Within MACE-MPA-0+D3(BJ) (machine-learned potential), La<sub>2</sub>AlGaO<sub>6</sub> [R-3, rhombohedral] is found to have an E<sub>f</sub> of -3.26 eV/atom.
2H-SiGe(10-10) (16.9 Å thick hydrogen-passivated film) was studied in DFT-PBEsol, where its nucleus-to-nucleus film thickness excluding hydrogen atoms equals 14.55 Å and its shortest distance between non-H atoms equals 2.383 Å.
KBiPb [Imma] was studied in DFT-r2SCAN (remark: doubtful: the cell and its end members may not have kept one structure), where its enthalpy of mixing ΔH<sub>mix</sub> from the Fd-3m end members KBi<sub>2</sub> and KPb<sub>2</sub> equals -14.29 meV atom⁻¹.
Within DFT-PBEsol, an Er<sub>Ti</sub> center in Ti<sub>2</sub>SiGeO<sub>8</sub> [Immm, orthorhombic] (substituted fraction x = 1/6) is found to have a unit cell dimension a of 5.755 Å, a lattice parameter b of 6.345 Å, a lattice constant c of 6.423 Å, a mean dopant–neighbour distance over the 6 closest atoms of 2.102 Å and a relative change in mean atomic volume of 2.898 %.
Within PET-OMAD-S (machine-learned potential), a neutral V<sub>Au</sub> center in LiAu<sub>2</sub> [P-3m1, trigonal] (biaxial ε<sub>∥</sub> = +1.2% in (0001) ({111} in cubic indices), 27 atoms/cell, Li-rich chemical potentials) is found to have a formation energy of 0.51 eV.
Within r²SCAN+D3(BJ), Al<sub>2</sub>B<sub>2</sub>P<sub>3</sub>N [Fmm2, orthorhombic] is found to have a V/N of 13.4 A^3/atom.
Within MACE-MPA-0 (machine-learned potential), CoPtSi<sub>2</sub> [Pmc2<sub>1</sub>, orthorhombic] is found to have a min. optical phonon freq. at Γ (imag. as negative) of 71.52 cm-1.
beta-PtI<sub>2</sub> [P2<sub>1</sub>/c, monoclinic] was studied in HSE06@PBE, where its theoretical energy band gap equals 1.82 eV.
In experiments on undoped InAs (cubic, F-43m), the band gap is 0.36 eV (300 K). Within HSE03, a neutral V<sub>As</sub> center in zinc-blende InAs (32-atom simulation cell) is found to have a theoretical largest E<sub>g</sub> near the Fermi energy of 0.714 eV, a theoretical HOMO-LUMO energy gap ΔE<sub>HL</sub> of 0.000 eV and a maximum spin magnetic moment on a single atom of 0.025 μB.
As measured, Fe (Im-3m) has a work function of 4.67 eV. Within DFT-PBE, hcp Fe(10-10) [P6<sub>3</sub>/mmc, hexagonal] (8.5 Å slab) (remark: doubtful) is found to have a work function Φ of 4.79 eV.
Within DFT-PBEsol, the (110) surface of L10 NiFe [P4/mmm] (7.0 Å film) is found to have a γ<sub>surf</sub> of 2.76 J/m2.
The (001) surface of arsenopyrite (FeAsS) (10.7 Å slab) was studied in DFT-PBEsol (remark: doubtful: it includes the strain energy of another functional's geometry), where its γ<sub>surf</sub> equals 1.28 J/m2.
L11 NiCu(11-20) (7.4 Å slab) was studied in DFT-PBE, where its D(E) averaged from about 0.2 eV below to about 0.2 eV above E<sub>F</sub> equals 1.210 states/eV per atom.
The (110) surface of PtAgCu2 [Pmm2] (8.8 Å film) was studied in DFT-r2SCAN, where its work function Φ equals 4.87 eV.
Within PBE+D3, phenacite-type Ge<sub>3</sub>N<sub>4</sub>(0001) (7.8 Å slab) is found to have an E<sub>vac</sub> − E<sub>CBM</sub> of 5.30 eV.
Within DFT-r2SCAN, a neutral V<sub>Mo</sub> center in Ti<sub>2</sub>NbMoN<sub>4</sub> [P-3m1, trigonal] (32-atom host supercell, chemical potentials taken from the elemental phases) is found to have a formation energy of 2.50 eV.
SrCo<sub>2</sub>As<sub>2</sub>(101) [I4/mmm, tetragonal] (3.8 Å slab) was studied in DFT-r2SCAN, where its magnetic moment equals 0.65 Bohr magnetons per atom.
Within PET-OMat-S (machine-learned potential), Ti<sub>7</sub>C<sub>2</sub>N<sub>5</sub> [C2/m, monoclinic] is found to have a compression modulus of 258 GPa.
Within HSE06@PBE, In<sub>3</sub>GaTeSe<sub>3</sub> [P3m1, trigonal] is found to have a theoretical largest E<sub>g</sub> near the Fermi energy of 0.877 eV and a theoretical HOMO-LUMO energy gap ΔE<sub>HL</sub> of 0.877 eV.
Within DFT-PBEsol, Pb substituting for In in In2PAs [P-4m2] (25% Pb) is found to have a unit cell dimension a of 4.316 Å, a lattice constant c of 6.068 Å, a mean dopant–neighbour distance over the 4 closest atoms of 2.754 Å and a relative change in mean atomic volume of 5.770 %.
BaSi<sub>2</sub>(11-20) [P6/mmm, hexagonal] (6.1 Å slab) was studied in DFT-PBEsol, where its D(E) averaged from about 0.2 eV below to about 0.2 eV above E<sub>F</sub> equals 0.476 states/eV per atom.
Within DFT-PBE, InAlSb2 [P-4m2] is found to have a compression modulus of 44 GPa.
In<sub>2</sub>AlP<sub>2</sub>Sb(11-20) [P-3m1, trigonal] (7.6 Å slab) was studied in DFT-PBEsol, where its work function Φ equals 5.05 eV.
Within HSE06@PBE, Ge<sub>2</sub>N<sub>2</sub>O(010) [Cmc2<sub>1</sub>, orthorhombic] (5.8 Å slab) is found to have a theoretical minimum direct band gap of 2.858 eV.